* Hg2BiI (I-42d): r2SCAN+rVV10 formation energy 0.01 eV per atom